Simulation summary

| Formula | Space group | Case | Method | Remark | Result |
|---|---|---|---|---|---|
| ScAl | Pm-3m, no. 221 | Sb substituting for Al (Sb_Al) | r2SCAN | - | q_Bader(Sb) -1.80 e; μ(Sb) 0 Bohr magnetons; defect relaxation volume 7.9 Å3; nearest Sb–Sc separation 2.95 angstrom; nearest Sb–Al separation 3.46 angstrom |
| cobalt disilicide (CoSi2) | Fm-3m, no. 225 | (111) cleavage with Sb replacing Si atoms at the fracture plane, CaF2-type structure, Sb areal density 2.05 nm⁻² or 1 per 4 in-plane primitive cells, neutral supercell, cut between layers spaced 1.53 Å, Si outermost on both faces, Sb residing on the relaxed cleaved surface | r2SCAN | - | q_Bader(Sb) 0.25 e; nearest Sb–Co separation 2.503 angstrom; height of antimony relative to the outermost substrate atom 0.65 angstrom |
| niobium nitride (NbN) | P-6m2, no. 187 | Sb diffusing by the vacancy mechanism, substitutional on the N site, paired with V_N | r2SCAN | a structure wasn't relaxed in its final electronic state | Q_Bader(Sb), lowest-energy state -0.72 e; μ(Sb) in the lowest-energy state 0 Bohr magnetons; defect-induced volume change upon relaxation, lowest-energy state 22.3 Å3; shortest Sb-Nb distance in the lowest-energy state 2.45 angstrom; shortest Sb-N distance in the lowest-energy state 3.02 angstrom |
| rutile germanium dioxide | P42/mnm, no. 136 | Al–Sb complex (Al_Ge–Sb_Ge), charge 0, atom: Sb with 6 O at 1.93 to 1.97 Å, part of the defect | r2SCAN | - | QTAIM atomic charge of Sb in the ground state 3.13 e |
| OsAl | Pm-3m, no. 221 | Sb diffusing by the vacancy mechanism, substitutional on the Al site, paired with V_Al | r2SCAN | in the lowest pair an atom of Os has filled the Al vacancy and left its own site empty | Q_Bader(Sb), lowest-energy state 0.55 e; μ(Sb) in the lowest-energy state 0 Bohr magnetons; defect-induced volume change upon relaxation, lowest-energy state 4.9 Å3; shortest Sb-Os distance in the lowest-energy state 2.60 angstrom; shortest Sb-Al distance in the lowest-energy state 2.96 angstrom |
| added Sb atom in a-Ru46W28N26 | - | initial guess: largest voids, structure relaxed, mean across sites | r2SCAN | a learned potential made the glass | Sb Bader charge at the local minimum 0.26 e; volume enclosed by the zero-flux surfaces around Sb at its equilibrium site 19.8 Å3; m_Sb at the local minimum 0 Bohr magnetons; dNN of Sb at its relaxed site 2.57 angstrom |
| added Sb atom in a-Ta4N5 | - | initial guess: largest voids, structure relaxed, mean across sites | r2SCAN | a learned potential made the glass | Sb Bader charge at the local minimum -0.42 e; volume enclosed by the zero-flux surfaces around Sb at its equilibrium site 24.3 Å3; m_Sb at the local minimum 0 Bohr magnetons; dNN of Sb at its relaxed site 2.55 angstrom |
| TiC | Fm-3m | added Sb atom, having taken the site of one C, which it pushed off | r2SCAN | - | q_Bader(Sb) -0.20 e; μ(Sb) 0 Bohr magnetons; defect relaxation volume 27.5 Å3; nearest Sb–C separation 2.14 angstrom; nearest Sb–Ti separation 2.42 angstrom |
| dinickel silicide (Ni2Si) | Pnma, no. 62 | Sb diffusing by the vacancy mechanism, Sb on an Ni site next to an Ni vacancy, the lowest-energy complex having Sb shifted to Si's site, axis order b < a < c | r2SCAN | - | Bader charge on Sb at the saddle point 0.14 e; Sb magnetic moment at the saddle point 0 Bohr magnetons; transition-state relaxation volume 14.3 Å3; shortest Sb-Ni interatomic distance at the saddle point 2.50 angstrom; shortest Sb-Si interatomic distance at the saddle point 2.59 angstrom |